Simulation summary

crystal	system	functional	remark	result
(101) surface of α-cristobalite SiO2 with a single-silanol density of 4.9 nm⁻²	N atom (in C4H12N2Sn; bonded to 2 C and Sn; accepting an H bond from O) of the adsorbed product of the step O-Sn(NMe2)3* + H → O-Sn(NMe2)2* + HNMe2 (earlier: Sn(NMe2)4 binds at O-H and loses NMe2 as HNMe2), coverage 0.61 per nm²	r²SCAN on r²SCAN+rVV10 geometries	the product may have lower forms	ground-state QTAIM charge of N -1.20 e; N Bader charge (core-hole state, incl. hole charge) -1.18 e; local spin magnetic moment on N in the ground state 0.12 Bohr magnetons; local spin moment ms(N) with the core hole present 0.02 Bohr magnetons; Bader electrons gained by the adsorbate upon core-hole creation (overestimates the charge transfer) 0.13
amorphous Si3N4 bearing 4.3 NH2 groups and 4.3 NH groups per square nanometer	N atom (bonded to 3 H, and to Si of the surface; donating an H bond to N) of intact adsorbed NH3, coverage 0.86 per nm²	r²SCAN on r²SCAN+rVV10 geometries	one small patch, and a learned potential made the glass; the surface is metastable, as it has a lower form	ground-state QTAIM charge of N -1.39 e; N Bader charge (core-hole state, incl. hole charge) -1.39 e; Bader electrons gained by the adsorbate upon core-hole creation (overestimates the charge transfer) 0.21
wurtzite GaN	nitrogen–boron defect pair (N_i–B_Ga), charge -1, atom: N with 1 B at 1.44 Å, 1 N at 1.47 Å and 1 Ga at 2.00 Å, part of the defect	r²SCAN	-	N Bader charge q (ground state) -1.35 e; N Bader charge variation ΔQ with respect to the perfect lattice 0.26 e